Calculated properties

## zinc-blende AsIn in F-43m, point defect Mo_In, charge state +1, 2 unpaired electrons
r²SCAN results
remark: the host's gap nearly or wholly closes in this functional
on-site force constant of Mo (in any direction): 13.4 eV/Å²

## HfO2/SiO2 on Si(001), Hf atom (bonded to 5 O at 1.97 to 2.18 Å; 2.2 Å from the defect's centre; 1.1 Å into the amorphous HfO2 from the SiO2/HfO2 interface nearest the channel's upper face) at an O vacancy (charge +1; spin moment 1 μB; 2.7 Å into the amorphous HfO2 from the SiO2/HfO2 interface nearest the channel's upper face) in a stack
HSE06 results
remark: one small model of the interface
intrinsic-atomic-orbital (IAO) charge of Hf (ground state): 1.49 e

## beta-N4Si3, Al_Si-Si_N complex, 3-fold Si-coordinated N site, mean distance 1.73 Å, total magnetic moment 0 μB for q = 0 and 1 μB for q = -1, metastable configuration for q = -1
HSE06 results
remark: one charge is never the lowest (negative U); the pair isn't bound at some charges; such barriers missed their lab check, and real ones can be far lower
classical capture barrier from the configuration-coordinate curves (electron capture at charge 0): 0.02 eV
Marcus capture barrier (electron capture at charge 0): 0.01 eV

## amorphous oxide with a metal composition of In:Ga:Zn = 4:1:1, Zn atom (bonded to 4 O; 2.74 Å from the defect) at an O vacancy (charge +2; the missing O was bonded to 3 In and 1 Ga; nearest metals Ga at 2.3 Å, In at 2.6 Å, In at 2.6 Å, In at 2.6 Å and Zn at 2.7 Å)
HSE06 on r²SCAN geometries results
remark: such values missed their lab check; a learned potential made the glass
quadrupole coupling C_Q of ⁶⁷Zn: -14.5 MHz

## rearranged form of fluorinated monoclinic HfO2(-111), with F, then modified (O replaced by 2 F: 1.5 per nm²), recoil ejection of HfF5 from the surface, 13.84 eV outward normal kick, whole HfF5 moiety with shared ligands, anchored by 2 Hf-O, 1 Hf-F and 5 F-Hf bonds, Hf 3.77 Å below the highest atom, 1.31 nm² cell, 0 K, 1 trajectory
r²SCAN molecular dynamics results
remark: may be off, as the trajectory didn't conserve energy well
gain in potential energy (at 166.11 fs): 7.80 eV
gain in potential energy (at 195.79 fs): 8.98 eV
gain in potential energy (at 231.21 fs): 7.71 eV
gain in potential energy (at 278.42 fs): 8.42 eV
gain in potential energy (at 327.51 fs): 8.66 eV

## Ce(C6H4NO2)(H2O)7²⁺ (aq), capped square antiprismatic, doublet, ligand bound by 1 carboxyl O and 1 ring N; ligand, in any protonation state: picolinate
B3LYP-D4/C-PCM with no outer waters results
O-H bond length of the most positive H: 0.970 Å
zero-point energy: 678.9 kJ/mol
coordination number of Ce: 9

## otherwise H-covered Si(001)-2×1, band of the Si-Ge stretch of GeH3 bonded to Si (mixed with the motion of the slab's own bonds; one mode per cell) at the reacting site after the step Ge2H6(g) → GeH3* + GeH3* (at the two atoms of one dimer (bare Si and bare Sn)), 2.4 nm² cell
GGA-PBEsol results
remark: not checked against measurements; the product may have lower forms; less sure, as it couples to atoms that were held
infrared intensity (per cell, field normal to the surface): 0.0 km/mol

## protonolysis reaction TaClF4(g) + HCl(g) → TaCl2F3(g) + HF(g)
PW6B95-D3(BJ)//ωB97X-D3(BJ) results
remark: the same calculation in ωB97M-V missed its lab check on transition metals' reaction enthalpies
reaction enthalpy at 298 K: 28.0 kJ/mol

## amorphous In-Ga oxide (In:Ga = 3:1), O atom (bonded to 4 In at 2.09 to 2.33 Å), defect-free, quenched sample 7
LAK on r²SCAN geometries results
remark: such values missed their lab check; a learned potential made the glass
quadrupole coupling C_Q of ¹⁷O: -2.10 MHz

## partially Br-substituted Ge(110):H (one H per top Ge atom, 4.4 H nm⁻² exchanged for Br), 1.36 nm² surface cell
r²SCAN+rVV10 results
remark: this method missed its lab check on level shifts
shift of the vacuum level from the unmodified surface (against the potential deep in the slab): 1.04 eV

## reaction Ni(PF3)* → Ni* + PF3* on Ni/Si-terminated NiSi(010) (axes b < a < c)
harmonic transition-state theory on r²SCAN+rVV10//rev-vdW-DF2 results
remark: the same calculation in rev-vdW-DF2 missed its lab check on barriers; the surface itself rearranges; no saddle, as the path falls straight to the products
log10 of the forward rate constant in s⁻¹ (200 °C): 6.7
log10 of the forward rate constant in s⁻¹ (300 °C): 7.7
log10 of the forward rate constant in s⁻¹ (400 °C): 8.3
log10 of the backward rate constant in s⁻¹ (300 °C, per site at unit coverages): 12.2

## N3Ta4 in I4/mmm, F_i migration, via a kick-out step in which F replaces a lattice N atom
PBEsol on rescaled r²SCAN geometries results
remark: not checked against measurements
migration barrier for diffusion in three dimensions (without zero-point energy): 2.84 eV
migration barrier for diffusion in three dimensions (with zero-point energy from r2SCAN): 2.84 eV

## carbon substituting for oxygen near the interface of amorphous HfO2 on amorphous InGaZn4O7, within non-crystalline InGaZn4O7, 3.7 Å from interface no. 1
HSE06 results
remark: one site in one model; one charge is only metastable; includes a wider rearrangement of the stack; an unsure charge correction; this method missed its lab check
transition level above valence band of amorphous InGaZn4O7 (+5/+4): -1.83 eV

## NV2 in P-31m, F_i migration, highest TS for 2D diffusion in the (001) plane, F coordination: 6 V + 2 N
r²SCAN results
remark: rough, from a coarse k-mesh
relaxation volume: 7.8 Å³

## α-quartz SiO2 in P3221, As on Si's site next to Zr on Si's site, net spin 1 μB at charge 0 and 0 μB at charge -1
HISS results
remark: one charge is never the lowest (negative U)
mass-weighted displacement ΔQ between the charge states (0/-1): 6.21 amu^½ Å
largest displacement of an atom between the charge states (0/-1): 0.33 Å

## gaseous GeMeCl2, name: dichloro(methyl)germanium
binary-encounter-Bethe (BEB) theory on G0W0 levels//ωB97X-D3(BJ) results
remark: not checked against measurements
electron energy at the peak of the ionization cross section: 66 eV